Within harmonic transition-state theory on RPBE//rev-vdW-DF2, the elementary step CH$_{3}$C(C)CHC(CH$_{3}$)CHO* + O* → CH$_{3}$C(C)CC(CH$_{3}$)CHO* + OH* on Ru(10$\bar{1}$1) is found to have a log10 of the forward rate constant in site⁻¹ s⁻¹ at 200 °C and unit coverages of -3.1, a log10 of the forward rate constant in site⁻¹ s⁻¹ at 300 °C and unit coverages of 0.0, a log10 of the forward rate constant in site⁻¹ s⁻¹ at 400 °C and unit coverages of 2.1 and a lg(k$_{rev}$/s⁻¹) at 300 °C, site-normalised, unit coverages of 2.3. *Ta(CH$_{2}$)(CH$_{3}$)$_{2}$Cl$_{2}$ → *Ta(CH$_{3}$)$_{2}$Cl$_{2}$ + *CH$_{2}$ on the Al-terminated (110) facet of Al$_{3}$Ta was studied in harmonic transition-state theory on optB88-vdW//rev-vdW-DF2 (remark: the same calculation in rev-vdW-DF2 missed its lab check on barriers), where its log10(k$_{f}$/s⁻¹) at 200 °C equals 7.7, its log10(k$_{f}$/s⁻¹) at 300 °C equals 8.5, its log10(k$_{f}$/s⁻¹) at 400 °C equals 9.0 and its lg(k$_{rev}$/s⁻¹) at 300 °C, site-normalised, unit coverages equals 3.8. Within harmonic transition-state theory on rev-vdW-DF2, the bond-breaking step that turns adsorbed CHNCHC into adsorbed CCHNC plus hydrogen adatom on Co/Si-terminated CoSi(100) (remark: this method missed its lab check on barriers) is found to have a log10(k$_{f}$/s⁻¹) at 200 °C of 4.5, a log10(k$_{f}$/s⁻¹) at 300 °C of 6.2, a log10(k$_{f}$/s⁻¹) at 400 °C of 7.3 and a lg(k$_{rev}$/s⁻¹) at 300 °C, site-normalised, unit coverages of 8.8. Within harmonic transition-state theory on r2SCAN+rVV10//rev-vdW-DF2, PH* → H* + P* on Ni-terminated δ-Ni$_{2}$Si(100) (b < a < c setting) (remark: the same calculation in rev-vdW-DF2 missed its lab check on barriers) is found to have a log10(k$_{f}$/s⁻¹) at 200 °C of 12.8, a log10(k$_{f}$/s⁻¹) at 300 °C of 12.9 and a log10(k$_{f}$/s⁻¹) at 400 °C of 13.0.